cubic GaAs (F-43m, No. 216), vacant As site at an extrinsic-type stacking fault on the (111) plane, +1 charge state, referenced to the corresponding bulk site on the energetically favored side of the polar fault | HSE06 on r²SCAN geometries (VASP) (remark: not checked against measurements; uncertain by about 0.005 eV from the potential step across the fault) | site energy (1.2 Å from the fault's middle towards the cation face, in cubic stacking) -0.035 eV | site energy (2.0 Å from the fault's middle towards the anion face, in hexagonal stacking) -0.041 eV